Compound & Case & Method & E_bind (Ga_Al⁰ + Hᵢ⁺¹ ⇌ (Ga_Al-Hᵢ)⁺¹, energy cost of separating the pair) [eV] & E_bind (Ga_Al⁰ + Hᵢ⁻¹ ⇌ (Ga_Al-Hᵢ)⁻¹, energy cost of separating the pair) [eV] \\
\hline
2H-AlN & H–Ga defect pair (Hᵢ–Ga_Al) & r²SCAN & 0.02 & 0.04 \\